crystal; space group; case; theory; remark; result
amorphous indium gallium zinc oxide with an atomic ratio of In:Ga:Zn = 2:1:3; -; "H atom (of a hydroxyl; nearest O at 0.980 and 2.34 Å; its O has Zn at 2.00 Å (which has 4 O), In at 2.14 Å (5 O), In at 2.15 Å (5 O); H at 1.58 Å) at an O vacancy with two H 3.6 and 3.9 Å away (charge +2; as one H on metal and a hydroxyl; the missing O was bonded to 1 In and 3 Zn; the metals nearest to the vacant site are Zn at 1.7 Å, Zn at 2.2 Å, Zn at 2.2 Å, In at 2.5 Å and Zn at 3.0 Å)"; r2SCAN; "such values missed their lab check, which had only other elements; a learned potential made the glass"; "²H QCC (C_Q) 0.249 MHz; EFG tensor asymmetry 0.05"
orthorhombic HfO₂; #29; W_Hf center, charge 0, spin 1, about C1 symmetry, nucleus: Hf with 7 O at 2.03 to 2.27 Å, 3.39 Å from the atom with the most spin; PBEsol on HSE06 geometries; "hardly checked against measurements for such a metal; the electron may be partly the host's own; the isotropic part lacks core polarization"; "isotropic component of the ¹⁷⁷Hf hyperfine tensor 7.28 MHz; ¹⁷⁷Hf dipolar HFC A_dip (A∥ = A_iso + 2A_dip) 0.29 MHz"
tetragonal MoSi₂; #139; Cd_Si center, rich limits set by the pure elements or spontaneous vacancies, ignoring other compounds; RPBE on r²SCAN geometries; "not checked against measurements; may not be converged with the cell's size"; "Cd impurity formation energy in the Mo-rich limit, referenced to bulk Cd 2.01 eV; Cd impurity formation energy in the Si-rich limit, referenced to bulk Cd 2.70 eV"
amorphous indium gallium zinc oxide with an atomic ratio of In:Ga:Zn = 1:4:1; -; "O atom (bonded to 2 In and 1 Ga; 3.37 Å from the defect) at interstitial H (charge -1; as a hydroxyl; nearest metals Ga at 2.4 Å, Ga at 2.5 Å, In at 2.5 Å, Ga at 3.3 Å and Ga at 3.5 Å)"; r2SCAN; "such values missed their lab check; a learned potential made the glass; the structure isn't a minimum in HSE06; metals trap two of the electrons, and in HSE06 such forms are almost never as stable as charge +1; includes a lasting rearrangement of the glass"; "¹⁷O NMR quadrupolar coupling parameter C_Q 5.96 MHz; EFG tensor asymmetry 0.14"
gaseous RuS3; -; name: ruthenium trisulfide; G0W0@ωB97X-D3(BJ)//ωB97X-D3(BJ); not checked against measurements; "negative of the energy of occupied level 1 relative to vacuum, counted from the highest, degenerate levels grouped 9.4 eV; negative of the energy of occupied level 2 relative to vacuum, counted from the highest, degenerate levels grouped 9.6 eV; negative of the energy of occupied level 3 relative to vacuum, counted from the highest, degenerate levels grouped 10.4 eV; negative of the energy of occupied level 4 relative to vacuum, counted from the highest, degenerate levels grouped 10.6 eV; negative of the energy of occupied level 5 relative to vacuum, counted from the highest, degenerate levels grouped 12.3 eV; negative of the energy of occupied level 6 relative to vacuum, counted from the highest, degenerate levels grouped 12.7 eV"
hafnon (HfSiO₄); -; Si_Hf-P_Si associate, charge 0, spin 1/2, about C1 symmetry, nucleus: O with 1 Si at 1.62 Å and 1 Hf at 2.18 Å, 2.3 Å from the atom with the most spin; PBEsol on HSE06 geometries; -; "Fermi contact hyperfine coupling a_iso of ¹⁷O -109 MHz; ¹⁷O dipolar hyperfine coupling T (A∥ = a_iso + 2T) -9.03 MHz; ¹⁷O quadrupolar coupling constant CQ 3.15 MHz; atomic spin population (Voronoi partitioning) 0.075 electrons"
In-Zn-O in the amorphous phase (In:Zn at. ratio 5:1); -; "O atom (bonded to 3 In and 1 Zn; 3.01 Å from the defect) at interstitial H (charge -1; as a hydroxyl; nearest metals In at 2.6 Å, In at 3.0 Å, In at 3.0 Å, In at 3.3 Å and In at 3.3 Å)"; r2SCAN; "such values missed their lab check; a learned potential made the glass; the structure isn't a minimum in HSE06; it may ionize in a larger cell; metals trap two of the electrons, and in HSE06 such forms are almost never as stable as charge +1; includes a lasting rearrangement of the glass"; "¹⁷O NMR quadrupolar coupling parameter C_Q 1.37 MHz; EFG tensor asymmetry 0.79"
Al,Y-codoped polar orthorhombic (Pca2_1) HfO₂ with Al on 3.12% and Y on 3.12% of the cation sites and compensating vacancies on 1.56% of the O sites; -; stress-free, one quasi-random Hf30AlYO63 cell; LDA; -; "mean static dielectric constant at fixed strain 21.2; static dielectric constant for E ∥ a (long axis), clamped cell 18.5; clamped static relative permittivity along b 23.1; εcc(0) at fixed strain, c being the polar axis 21.9"
CH₃CH₂O on Rh(111) with 1.3 hfac nm⁻² preadsorbed; -; 1.57 nm² cell, hfac: hexafluoroacetylacetonate; optB88-vdW//rev-vdW-DF2; "the same calculation in rev-vdW-DF2 missed its lab check on clean surfaces; the clean surface's cell may differ in width"; change in adsorbate binding energy from the clean surface (positive = weakened, negative = strengthened) -0.28 eV
3C-SiC; #216; vanadium on the silicon site, 3C polytype, charge -1, spin 1, about Td symmetry, nucleus: V with 4 C at 2.02 Å, part of the defect and with the most spin; HSE06; -; "atomic spin population (Voronoi partitioning) 1.869 electrons; s contribution to the site's PAW-sphere spin magnetisation 0.016 electrons; site-projected net spin of p character (PAW sphere) 0.007 electrons; atomic d spin population ρd (PAW sphere) 1.807 electrons"
gas-phase ion-pair formation e⁻ + Ti(NH2)(NMe2) → Ti(NH2)⁻ + NMe2⁺ (rearranged) + e⁻; -; -; r²SCAN-D4//ωB97X-D3(BJ); "not checked against measurements; a structure keeps a stray imaginary mode"; 0 K thermochemical limit for the reaction 9.00 eV
amorphous indium gallium zinc oxide with an atomic ratio of In:Ga:Zn = 2:1:2; -; 91 O atoms, defect-free, quenched sample 5; r2SCAN; "not checked against measurements; a learned potential made the glass"; "mean initial-state 1s binding energy of the 13 O atoms bound to 2 In and 2 Zn minus that of all O atoms -0.03 eV; mean O 1s core-level binding-energy shift in the initial-state approximation for the 4 sites bonded to 3 In, with respect to the mean of all O sites -0.35 eV; mean initial-state 1s binding energy of the 7 O atoms bound to 3 In and 1 Zn minus that of all O atoms 0.06 eV; mean O 1s core-level binding-energy shift in the initial-state approximation for the 3 sites bonded to 4 In, with respect to the mean of all O sites 0.12 eV; mean initial-state 1s binding energy of the 4 O atoms bound to 1 In and 2 Ga minus that of all O atoms 0.32 eV; mean initial-state O 1s BE shift from the all-site mean for the 9 sites with 1 In, 1 Ga and 1 Zn nearest neighbours -0.10 eV"
zinc blende GaP; -; Hᵢ-S_P associate, charge 0, C3v symmetry, atom: the defect's S, with 3 Ga as neighbours; r2SCAN; -; "Einstein wavenumber ν̃_E in the stiffest direction with the remaining atoms held fixed 284 cm-1; ν̃_E (intermediate-stiffness axis, all other atoms fixed) 284 cm-1; Einstein wavenumber along the softest principal axis (all other atoms fixed) 210 cm-1"
amorphous indium gallium zinc oxide with an atomic ratio of In:Ga:Zn = 3:1:2; -; "O atom (bonded to 4 In; 2.70 Å from the defect) at interstitial H (charge +1; as a hydroxyl; nearest metals Ga at 2.3 Å, In at 2.7 Å, In at 2.7 Å, In at 2.9 Å and In at 2.9 Å)"; r2SCAN; "such values missed their lab check; a learned potential made the glass; includes a lasting rearrangement of the glass"; "¹⁷O NMR quadrupolar coupling parameter C_Q 4.44 MHz; EFG tensor asymmetry 0.41"
Ni2Al3; P-3m1; Re on Ni's site; RPBE on r²SCAN geometries; not checked against measurements; defect formation energy of dissolved Re, chemical potentials fixed by bulk Re and bulk Ni 2.17 eV
amorphous indium gallium zinc oxide with an atomic ratio of In:Ga:Zn = 2:3:1; -; O atom (neighbours Ga at 1.93 Å (which has 4 O), In at 2.16 Å (6 O), In at 2.18 Å (5 O), In at 2.41 Å (6 O)), defect-free, quenched sample 2, 1 eV broadening, energy scale calibrated to ZnO's measured peak; LAK with a full core hole on r²SCAN geometries; "such values missed their lab check; a learned potential made the glass"; "oxygen K-edge photoabsorption onset (defined by σ reaching 0.25 Mb) 531.80 eV; center of mass of the O K-edge XAS spectrum between 528 and 548 eV 538.61 eV; energy of the 1st of 2 peaks in the oxygen K-edge X-ray absorption spectrum 533.6 eV; O K-edge absorption peak energy (2nd of 2 peaks) 538.2 eV"
reaction AlH2(Me-amd)* → AlH2* + Me-amd* on Al-terminated NiAl(100); -; Me-amd: N,N'-dimethylacetamidinate; rev-vdW-DF2; "this method missed its lab check; the barrier may be far too high, as the path may not begin at the reactant's lowest pose"; "ETS − EIS, with the adsorbed reactant as initial state 0.84 eV; TS energy vs. gas-phase reactant -2.86 eV"
hydroxylated monoclinic ZrO₂(1̄11) surface (4.5 bridging OH/nm²); -; "surface Zr atom (bonded to 6 O, and to Cl of the adsorbate; 1.7 Å below the adsorbate-free surface's top heavy atom; one of 2 alike) beside intact adsorbed Si(nPr)Cl3, coverage 0.75 per nm²"; PBEsol ΔSCF on r²SCAN+rVV10 geometries; "its lab check passed, but had no case like this; partly dissociated, with a bond stretched by over 18%; at best metastable, as a reacted form is lower; a bond of the surface opens; less sure for a transition metal in a compound"; EB(Zr 3d5/2) − EB(substrate Zr 3d5/2) 0.19 eV
Mo_Sn-doped Zn₂SnO₄ (P₄₁₂₂) at 12.5% site fraction, 1.5×10²¹ Mo/cm³; -; periodic array of neutral dopants, at the undoped r2SCAN lattice, site symmetry 2; r2SCAN; not checked against measurements; "mean NN distance dNN of Mo 2.052 Å; shortest Mo nearest-neighbor distance 1.971 Å; max. Mo NN distance 2.100 Å; Mo displacement from the substitutional site 0.02 Å; total magnetic moment per dopant 2 μ_B; avg. NN bond length of the replaced host atom (undoped) 2.076 Å"
wurtzite GaN; #186; Mn_Ga-Ge_Ga associate, net spin 3 μB at charge +2 and 4 μB at charge +1; DD-r²SCAN; "the pair isn't bound at some charges; such barriers missed their lab check, and real ones can be far lower"; "Marcus-theory energy barrier to electron capture, initial charge +2 2.33 eV; activation barrier for capture of a hole at charge +1, Marcus model 0.00 eV"
subsurface interstitial B under the Ir(100) surface; -; 1.7 B atoms/nm², most stable site 2.15 to 4.3 Å deep; rev-vdW-DF2; the real surface reconstructs, unlike this one; "Δr_max (host atoms) 0.23 Å; lattice distortion energy of the host 1.04 eV"
diamond-cubic Ge; Fd-3m; Pt on Ge's site, at the measured lattice, charge +1, spin 1/2, about C3v symmetry, nucleus: Pt with 4 Ge at 2.41 Å, part of the defect and with the most spin; r²SCAN on HSE06 geometries; "transition-metal guests' couplings missed their lab check; sensitive to the k-mesh; much of the isotropic part may be the PAW potential's error; rough, as it's sensitive to the k-mesh; the orbital term is left out, and may be large; in a test radical the isotropic part was over 25% off the all-electron value"; A_iso(¹⁹⁵Pt) -286 MHz
hexagonal V₂AlC; #194; palladium diffusion by exchange with a vacancy, on Al's site, paired with a vacancy of Al; r2SCAN; "this method missed its lab check; diffusion in real samples may be far faster"; activation energy for diffusion including the vacancy formation energy relative to bulk aluminum 4.00 eV
an SnS-type monolayer of SnSiTe2 (Si and Te above, Sn and Te below); -; relaxed from a polar start; LDA; "not checked against measurements; another form is lower than the polar one"; "in-plane lattice constant along armchair 4.401 Å; lattice constant along the zigzag direction 4.243 Å; thickness between the outermost atomic planes 2.94 Å; ferroelectric displacement of the metal atoms in the armchair direction 0.258 Å; 2D in-plane polarization Pin 300 pC/m; out-of-plane electrostatic potential difference Δφ, vacuum above minus below -0.442 V"